Computed values

HfCl4···Si(NH2)4 reactant complex on the gas-phase pathway to Hf(NH2)Cl3 + SiCl(NH2)3, singlet; second reactant: a molecular model of an amino group; surface modeled: silicon nitride | PW6B95-D3(BJ)//ωB97X-D3(BJ) (remark: not checked against measurements) | relative enthalpy at 298 K (vs. separated reactants) -157.5 kJ mol⁻¹
anatase polymorph of TiO2 with 2 Al and 1 Mo incorporated substitutionally at Ti sites for every 16 formula units, lowest-energy arrangement identified, zero stress, space group P-4m2, ideal anatase cell setting with a ≤ b | PBEsol (remark: the same calculation in PBEsol on the r2SCAN+rVV10 structure missed its lab check) | high-frequency dielectric constant along a 6.40 | ε_∞ along b 6.40 | ε^∞_cc 5.98
bilayer of WSSe (Se-W-S from the bottom) on MoSe2 in AbA AcA stacking, bottom-up stacking notation, uppercase anions, strained into a commensurate 1×1 cell | r²SCAN+rVV10 (remark: not checked against measurements) | total energy minus that of the AbA BaB stacking sequence 70.28 meV per unit cell | interlayer spacing d (between the facing atomic planes) 3.849 Å | potential step (top vacuum minus bottom vacuum) -685.7 mV
rutile TiO2 (space group P42/mnm), Pd on Ti's site, in the growth that favours it most, with chemical potentials relative to the elements of -0.08 eV for Pd and -7.76 eV for Ti | r²SCAN with HSE06 band edges (remark: not checked against measurements) | energy of formation for net charge 0 with the electron chemical potential at the VBM 1.08 eV | energy of formation for net charge -1 with the electron chemical potential at the VBM 3.09 eV | energy of formation for net charge -2 with the electron chemical potential at the VBM 5.30 eV | E_form (E_F at midgap) 1.08 eV
gas-phase dissociative ionization e⁻ + CH3C≡CH → CH3CC⁺ (rearranged) + H + 2 e⁻, parent molecule: propyne | r²SCAN-D4//ωB97X-D3(BJ) | reaction threshold energy from thermochemistry at 0 K 14.31 eV
amorphous In-Ga-Zn oxide (In:Ga:Zn = 4:2:3), 12 O atoms (those within 4 Å of the defect) at interstitial H (charge -1; as H on metal; nearest metals In at 1.9 Å, Ga at 2.0 Å, Ga at 2.1 Å, Ga at 2.8 Å and Zn at 3.4 Å) | r2SCAN (remark: not checked against measurements; a learned potential made the glass; usually not the lowest form at this charge; without the cell's charged background, about 0.2 eV higher per unit of positive charge) | mean O 1s ΔBE (initial state, same atoms, defective minus defect-free) -0.13 eV
bare monoclinic ZrO2(-111), ordered monolayer of the carboxylic acid C5H10O2 (R-COOH → RCOO* + H*, R = butyl, H* on a surface anion), 4.51 molecules per nm², 2 per cell | r²SCAN+rVV10 on rev-vdW-DF2 geometries (remark: not checked against measurements) | ΔE_rxn per molecule (vs uncoated surface + gas, negative if favourable) -2.29 eV
the reaction AlCl2I* → AlCl2* + I* on Al-terminated Al3Ti(110) | rev-vdW-DF2 | d_TS(Al-I), breaking bond 3.10 Å | rigid-slab imaginary frequency at the first-order saddle point, given as a positive number 25 1/cm | Q_ads^TS (Bader, net) -1.24 e | ZPE correction to the forward barrier -0.01 eV